## (HF)3(NF3) [P21]
HSE06 hybrid DFT results
calculated band gap: 9.4 eV

## W4Rb2O13 [P2_1/c]
HSE06 hybrid DFT results
calculated band gap: 3.5 eV

## GaSrLiN2 [P2_1/c]
an optimally tuned hybrid with spin-orbit coupling results
calculated band gap: 3.3 eV

## SnSrGeSe3S [Cc]
r²SCAN+rVV10 results
calculated band gap: 1.6 eV

## ordered K2Mg0.5Zn0.5O2 [I222]
HSE06 hybrid DFT results
calculated band gap: 4.0 eV

## Cd(HCO2)2 [Imm2]
HSE06 hybrid DFT results
calculated band gap: 5.5 eV

## PaLuO4 [R-3m]
r2SCAN meta-GGA results
calculated band gap: 3.4 eV

## Cu2CaTe2 [P-3m1]
r²SCAN+rVV10 results
calculated band gap: 1.3 eV

## ScAgTl2F6 [Fm-3m]
HSE06 hybrid DFT results
calculated band gap: 4.1 eV

## Cd3AcN3 [P6_3/mmc]
HSE06 hybrid DFT results
calculated band gap: 0.1 eV

## ZnAuCa [Pnma]
r2SCAN meta-GGA results
calculated band gap: 0.0 eV

## Na2AsS2Cl [Pc]
HSE06 hybrid DFT results
calculated band gap: 2.2 eV

## Th2SbO3 [I4/mmm]
HSE06 hybrid DFT results
calculated band gap: 0.0 eV

## AcCl3 [P63/m]
DD-r²SCANH with spin-orbit coupling results
calculated band gap: 7.8 eV

## Cd3Cs2Te4 [Ibam]
HSE06 hybrid DFT results
calculated band gap: 2.5 eV
lab value: band gap = 2.45 eV (single crystal, direct, undoped)

## CsTaMoO6 [Imma], no spin
r2SCAN meta-GGA results
calculated band gap: 2.6 eV